Compound & Space group & System & Method & Remark & Result \\
\hline
β-CSi & - & niobium on the carbon site & HSE06 + a hydrogenic model with r²SCAN's band mass & less sure for a partly filled d or f shell & (1+/0) thermodynamic transition level above the valence band edge 2.19 eV; (1+/0) thermodynamic transition level below the conduction band edge 0.04 eV \\
Sb_S point defect in suspended monolayer 1T-HfS$_2$ & - & - & r²SCAN+rVV10 & such values missed their lab check & (2+/1+) thermodynamic transition level above the valence band edge 0.30 eV; (2+/1+) thermodynamic transition level below the conduction band edge 1.33 eV; absolute (+2/+1) transition level (vacuum level = 0) -6.41 eV; (1+/0) thermodynamic transition level above the valence band edge 0.83 eV; (1+/0) thermodynamic transition level below the conduction band edge 0.79 eV; absolute (+1/0) transition level (vacuum level = 0) -5.88 eV \\
monoclinic As$_2$Te$_3$ & - & interstitial hydrogen atom & r²SCAN+rVV10 with HSE06 band edges & a lower state may be missing; spin-orbit coupling matters here, and is left out; this method missed its lab check & (1+/1-) thermodynamic transition level above the valence band edge 0.46 eV; (1+/1-) thermodynamic transition level below the conduction band edge 0.30 eV \\
Sn substituting for S in free-standing monolayer 2H-MoS$_2$ & - & - & r²SCAN+rVV10 + SOC & such values missed their lab check & (0/1-) thermodynamic transition level above the valence band edge 1.30 eV; (0/1-) thermodynamic transition level below the conduction band edge 0.43 eV; absolute (0/-1) transition level (vacuum level = 0) -4.82 eV; (1-/2-) thermodynamic transition level above the valence band edge 2.24 eV; (1-/2-) thermodynamic transition level below the conduction band edge -0.51 eV; absolute (-1/-2) transition level (vacuum level = 0) -3.88 eV \\
rutile (O$_2$Ti) & - & silver on the titanium site, N↑ − N↓ equivalent to 1 μB at q = 0 and 0 μB at q = -1, higher-lying local minimum at q = 0 & r2SCAN meta-GGA & the spin is unsure; depends on the cell's size; this method missed its lab check & (0/1-) thermodynamic transition level above the valence band edge 0.35 eV; (0/1-) thermodynamic transition level below the conduction band edge 1.87 eV \\
quartz (O$_2$Si) & P3$_2$21, No. 154 & chromium on the silicon site & DD-RSH-CAM & less sure for a partly filled d or f shell; the carriers may be the host's own; a charge may not be stable; the host's gap may be too wide; this method missed its lab check & (2+/1+) thermodynamic transition level above the valence band edge 0.44 eV; (2+/1+) thermodynamic transition level below the conduction band edge 10.49 eV \\
cubic AlP & - & interstitial molybdenum atom & DD-RSH-CAM & a lower state may be missing; less sure for a partly filled d or f shell; this method missed its lab check & (2+/1+) thermodynamic transition level above the valence band edge 0.75 eV; (2+/1+) thermodynamic transition level below the conduction band edge 1.74 eV; (1+/0) thermodynamic transition level above the valence band edge 1.38 eV; (1+/0) thermodynamic transition level below the conduction band edge 1.11 eV \\
HfO$_4$Zr & P2$_1$, No. 4 & tungsten on the zirconium site, ordered phase of the alloy & r²SCAN with HSE06 band edges & spin-orbit coupling matters here, and is left out; less sure for a partly filled d or f shell; the host's gap may be too narrow & (2-/3-) thermodynamic transition level above the valence band edge 4.86 eV; (2-/3-) thermodynamic transition level below the conduction band edge 0.85 eV \\